Simulation summary

r²SCAN predicts that tetragonal Ni₂Au₂In (No. 127) has a position of the reflectivity dip of 480 nm and a reflectance at the local minimum of the reflection spectrum of 50 %. r²SCAN+rVV10 gives trigonal BiRhS₂ (No. 156) a position of the reflectivity dip of 510 nm and a reflectance at the local minimum of the reflection spectrum of 46 %.